Computed values

| formula | case | method | remark | activation barrier relative to the adsorbed state [eV] | TS energy relative to separated reactants [eV] |
|---|---|---|---|---|---|
| TiN(111) covered by a complete O layer continuing the N sublattice, with H on one third of the O atoms | reaction O-H* + CoCp(CO)2 → O-Co(CO)2* + CpH (CoCp(CO)2 = dicarbonyl(cyclopentadienyl)cobalt), cell footprint 0.93 nm² | RPBE//r²SCAN+rVV10 | r2SCAN+rVV10 missed its lab check on barriers; a structure isn't fully relaxed; an approximate top, which may be no true saddle; its electronic state is in doubt; the path was followed in a higher electronic state | 1.08 | 1.22 |